Computed values

* Mn3Ni9Cd8In (Pm): r2SCAN modulus of rigidity (G) 32 GPa, elastic modulus 78 GPa
* T′-lanthanum cuprate (I4/mmm), (102) surface plane: r²SCAN+U+rVV10 (remark: may be polar) surface energy per unit area 1.26 J/m^2
* Ge10Se17F6 (C2): HSE06 computed direct gap Eg^dir 2.37 eV
* Ge2MoN4 (P-6m2), temperature: 300, doping: 20: r²SCAN with spin-orbit coupling inertial (conductivity) effective mass at 300 K with 10²⁰ electrons/cm³ 0.61 m₀, maximum n-type power factor at 300 K (τ = 10 fs) 7.2 μW/(cm K²), maximum n-type power factor along the best axis at 300 K (τ = 10 fs) 10.7 μW/(cm K²), transport effective mass of holes for p = 10²⁰ cm⁻³ at 300 K 1.77 m₀, power factor S²σ at optimal hole doping at 300 K for a relaxation time of 10 fs 4.0 μW/(cm K²), p-type PF_max (best axis, 300 K, τ = 10 fs) 4.6 μW/(cm K²)
* Sr2Fe2GeO7 (P21): r²SCAN+U cell volume per atom 14.9 Å^3/atom
* Sr2HoOsO6 (I4/m): HSE06 (remark: 4f levels left out) computed VBM–CBM gap 2.14 eV
* NaU2Hf4P7 (P-6m2): r2SCAN decomposition energy ΔEd (compound minus competing phases) 19 meV per atom, density of states at the Fermi energy 0.37 per eV per atom
* Ti8N11 (C2/m): r2SCAN calculated density 4.28 g/cm³, atomization energy per atom 6.23 eV/atom, density of states at the Fermi energy 0.27 per eV per atom
* TiMoAl2Si2 (C2): r2SCAN magnetic moment 0.00 μ_B/atom
* VRu2Ir2 (C2/c), (51-2) surface plane: r2SCAN work function φ 4.82 eV
* Co3Ga2Sb (P4/nmm), (001) surface plane: r2SCAN work function φ 4.49 eV
* GaTiO3 (P1): r²SCAN+U site magnetic moment (max.) 0.68 μB, spontaneous magnetization 0.00 T, ferromagnetic stabilization energy relative to the lowest competing magnetic order -0.7 meV per magnetic atom
* La3SnN (Pm-3m): PBEsol compression modulus 77 GPa
* CuNi14CoTh16N32 (I4/m), neutral missing N atom: r2SCAN change in total supercell magnetisation on introducing a vacancy -0.12 μB
* Cd2OF2 (Ibca): HSE06 computed direct gap Eg^dir 2.80 eV, computed band gap with SOC 2.79 eV
* Ti2Te3 (R-3): r²SCAN+rVV10 compression modulus 50 GPa
* CoNi5Sn2 (Amm2): r2SCAN calculated density 9.67 g/cm³, decomposition energy ΔEd (compound minus competing phases) 76 meV per atom, atomization energy per atom 4.38 eV/atom, density of states at the Fermi energy 0.62 per eV per atom
* diboron trisulfide (B2S3) (C2/m): optB86b-vdW calculated density 2.17 g/cm³; vs experimental value: B2S3 (monoclinic, P21/c): density 1.95 g/cm³ (directly measured density)
* NbGeAs (P4/nmm), (001) surface, slab: large: BEEF-vdW, on RPBE's structures H adsorption energy (BEEF-vdW) 0.07 eV
* BiMg3I3 (I4132): r²SCAN+rVV10 heat of formation -0.81 eV/atom
* ordered BeGeAs0.5P1.5 (Pc): r2SCAN modulus of rigidity (G) 67 GPa, elastic modulus 160 GPa
* Na5Au3Hf4O12 (C2/m): r2SCAN magnetic moment 0.00 μ_B/atom
* ordered W0.5Mo0.5N2H2 (P-6m2), (0001) surface plane: HSE06, as a correction to r²SCAN+rVV10 HSE06 ionization potential of the most stable surface 2.95 eV, HSE06 electron affinity 0.86 eV
* IrOsSbTeSeS (Pc): r²SCAN+rVV10 computed VBM–CBM gap 0.37 eV
* Na2Ra3HgAs2S2 (P-3m1), neutral missing S atom: r2SCAN change in total supercell magnetisation on introducing a vacancy 0.00 μB
* MnHfN2 (Pna21), (120) surface plane: r2SCAN surface energy per unit area 1.77 J/m^2
* Hf2Te3 (I-4m2): rev-vdW-DF2 cell volume per atom 29.9 Å^3/atom
* CH3NH3TlGe2Cl6 (P1): r²SCAN+rVV10 compression modulus 14 GPa
* ZrSbPS2 (R3m): r²SCAN+rVV10 cell volume per atom 24.5 Å^3/atom
* YRhGe2 (Cmcm), (131) surface: r2SCAN (remark: on (131), next to Rh and Y) energy of dissociatively adsorbed H2 with adjacent fragments, using the r²SCAN functional -0.29 eV
* Tm2Rh3Ge (R-3m), (01-12) surface plane: r2SCAN (remark: on (01−12), nearest to Rh) energy of dissociatively adsorbed CH4 with adjacent fragments, using the r²SCAN functional -0.54 eV
* Tb4Y12As15Te (Im-3m), H interstitial: r²SCAN+rVV10 (remark: 4f moments left out) binding energy of a single interstitial H atom -0.82 eV, volume change on inserting one H atom 2.3 Å^3, difference in total cell magnetic moment (with minus without one interstitial H atom) 0.00 μB